With r²SCAN, we obtain for an Sn-atom interstitial in amorphous SiCN:H film material with hydrogen concentration of 21 at.% (charge state +2, averaged over the lowest-energy site in each cell) (remark: this method missed its lab check; the glass is a bond-switching model; the guest binds to a flaw of the glass in some cells) a distance from Sn to its nearest atom of 2.09 Å.

With r²SCAN, we obtain for an extra Sn atom in phosphosilicate glass with one P to eight Si (charge +1, mean over cells' lowest sites) (remark: this method missed its lab check; the glass is a bond-switching model) a distance from Sn to its nearest atom of 2.26 Å.

Calculations on tin replacing nickel at the pure edge (1/2)⟨110⟩ dislocation in Ni (nickel) (Fm-3m) (slip vector 1/2⟨110⟩ on (111), line sense along ⟨112⟩, one defect per 8.7 Å of dislocation length) with RPBE yield a distance from Sn to its nearest atom (in the bulk) of 2.59 Å, a Löwdin charge of Sn (in the bulk) of -0.65 e and a Hirshfeld moment of Sn (in the bulk) of 0.05 μB.